First-principles data

[PBE+D4] CsCl in Pm-3m, (110) facet, 8.4 Å film: electron affinity = 0.98 eV